First-principles data

compound  case  functional  remark  average P–P bond length over 4 bonds to the defect P in a 64-site supercell with one k-point [Å]  total magnetic moment (spin contribution) [μB]
zinc-blende GaP  phosphorus on the gallium site, charge +1, Td symmetry  r2SCAN  the cell may be too small  2.323  1